First-principles data

| Crystal | Symmetry | System | Method | Remark | Calculated lowest direct bandgap [eV] | observed |
|---|---|---|---|---|---|---|
| MgSe2TeZn2 (100) | Imm2 | 6.2 Å film | HISS | - | 3.409 | - |
| GaAlN2 | - | (010) film, about 8 Å thick, with B for the outermost Ga | HSEsol | - | 2.392 | - |
| Mg2SSe2Zn (100) | Cmc2_1 | 12.3 Å film | HISS+SOC | - | 4.009 | - |
| BaAg2SiS2Te2 | C2 | (100) surface, 17.8 Å film | DFT-r2SCAN | doubtful: the cells may differ in a second way, such as a distortion that only some of them made, so their differences needn't come from the stated change | 1.412 | - |
| CaHfO3 (11-20) | R-3 | 5.5 Å film | DFT (LDA) | - | 3.633 | - |
| CaI6Sr2 | C2/m | - | HISS | - | 5.276 | - |
| InAl3P3Sb | R3m | (11-20) surface, 6.1 Å film | HSEsol | - | 0.731 | - |
| O4Sn3 (100) | Pbam | 7.3 Å film | vdW-DF-C09 | - | 1.176 | - |
| S4SnTe | C2/m | nanosheet, 1 layer | SG4 | - | 1.167 | - |
| Br5Fr4Rb | Immm | - | HSEsol | - | 4.879 | - |
| As5BGa2In2 (100) | I-4m2 | 4.0 Å film | TASK | - | 1.132 | - |
| ReTe2 | P-1 | nanosheet, 1 layer | MVS | - | 1.355 | - |
| InGa3N2As2 | Cm | (010) surface, 9.0 Å film | DFT-HSE06 | - | 0.496 | - |
| Ba2HgSb2 (100) | Cmc2_1 | 9.7 Å film | DFT-HSE06 | - | 1.348 | - |
| BaCu2Te2 | Pnma | - | HSEsol | - | 1.345 | - |
| ClSSc | Pmmn | nanosheet, 1 layer | GW (G0W0 from r2SCAN) | - | 4.520 | - |
| GeO2 | C2/m | (110) surface, 11.3 Å film | HISS | - | 4.585 | bulk GeO2 (rutile, P42/mnm): band gap = 4.68 eV |
| RaTe | - | (110) film, about 13 Å thick, with Ba for the outermost Ra | HSE03 | - | 1.785 | - |
| CdPb2SeTe2 (110) | C2/m | 8.3 Å film | DFT-HSE06 | - | 1.991 | - |
| ordered Ga0.5Al0.5Bi (11-20) | R3m | 4.5 Å film | DFT-PBEsol | - | 1.105 | - |
| MgPb2Se4Sn (010) | C2/m | 8.3 Å film | HSE12 | - | 2.016 | - |
| S2Si | - | (010) slab, about 12 Å thick, with Te for the outermost S | TASK | - | 2.526 | - |
| AlAs2Ga2P (010) | Imm2 | 5.9 Å film | vdW-DF2 | - | 0.764 | - |
| Cu2AlBS4 | I-4 | (100) surface, 12.7 Å film | DFT-HSE06 | doubtful: the cells may differ in a second way, such as a distortion that only some of them made, so their differences needn't come from the stated change | 2.109 | - |
| ordered Hf0.5Zr0.5AsS (100) | Imm2 | 3.6 Å film | DFT-HSE06 | doubtful: the gap is so narrow that the bands may be crossed or inverted | 0.071 | - |
| H6Na2Pd (111) | Fm-3m | 4.2 Å film | HSE12s | - | 4.942 | - |
| AgCdInSe3 | Cm | (010) surface, 8.5 Å film | vdW-DF3-opt2 | - | 0.992 | - |
| NbSe2Cl2 | P-1 | sheet, 2 layers | HSE12s | - | 2.046 | - |
| In5GaP6 | C2 | - | MS0 | - | 1.240 | - |
| Rb2PtAs2 | Cmcm | - | HISS | - | 1.666 | - |
| Cl2GeY2 | P-3m1 | - | LDA (VWN) | doubtful: the gap is so narrow that the bands may be crossed or inverted | 0.452 | - |
| LaO3Y (10-11) | P6/mmm | 12.1 Å film | DFT-HSE06 | - | 3.536 | - |